Simulation summary

polar orthorhombic (Pca21) Hf₀.₅Zr₀.₅O₂ with Y on 6.25% of the cation sites and compensating vacancies on 1.56% of the O sites, (001) film, +2% biaxial strain, one Hf₁₅Zr₁₅Y₂O₆₃ SQS
functional: r2SCAN+rVV10
mean Bader charge of Y: 2.25 e
mean Bader charge of Hf: 2.73 e
mean Bader charge of Zr: 2.69 e
mean Bader charge of O: -1.36 e

polar orthorhombic (Pca21) ZrO2 with Y on 6.25% of the cation sites and compensating vacancies on 1.56% of the O sites, clamped to the polar phase's (111) plane at -2% biaxial strain, in its own lowest orientation, one quasi-random Zr30Y2O63 cell
functional: r2SCAN+rVV10
mean Bader charge of Y: 2.23 e
mean Bader charge of Zr: 2.68 e
mean Bader charge of O: -1.35 e